First-principles data

With BEEF-vdW, we obtain for Au2AgGa [R-3m] a volume per atom of 18.5 Å³ per atom.
With hybrid DFT (HSE06), we obtain for Ba6Se3TeS2 [C2/m] a computed energy gap of 2.70 eV.
Calculations on ordered Hf0.25Zr0.75O2 [I-42m] with DFT (r2SCAN) (remark: without LO-TO splitting) yield a maximum zone-center phonon frequency (no LO-TO splitting) of 709 cm^-1.
Calculations on Al3NP2 [P63mc] with DFT (r2SCAN) yield a volume per atom of 16.8 Å³ per atom.
With vdW-DF-cx, we obtain for chalcopyrite ZnSiAs2 [I-42d] (pressurized to 6 GPa) a computed energy gap of 1.13 eV. Experimentally, ZnSiAs2 (I-42d) at ambient pressure has a band gap of 1.74 eV.
With DFT (r2SCAN), we obtain for Sn4SiGe5 [Cm] (remark: without LO-TO splitting) a maximum zone-center phonon frequency (no LO-TO splitting) of 367 cm^-1.
With DFT (r2SCAN), we obtain for ReIr5 [Cmmm] ((001) in-plane biaxial strain of -1.5%) a longest Ir bond length in the first coordination shell of 2.777 angstrom and an ε_⊥ (normal to the (001) plane) of 1.219 %.
With rVV10, we obtain for PtNbSe4 [P2/m] (remark: without LO-TO splitting) a maximum zone-center phonon frequency (no LO-TO splitting) of 221 cm^-1.
Calculations on Ba4Tl3InBi3As [Cm] with DFT (PBEsol) (remark: doubtful) yield a static dielectric constant κ of 20.4.
With DFT (r2SCAN), we obtain for Mg4SnSSe4 [R3m] a formation energy per atom of -1.24 eV atom⁻¹.
Calculations on Pt2Cu3Ni3 [Fmmm] with r2SCAN+rVV10 yield a volume per atom of 12.0 Å³ per atom.
With evGW0@r2SCAN, we obtain for ordered CdS0.25Se0.75 [Cm] a computed lowest direct bandgap of 1.760 eV.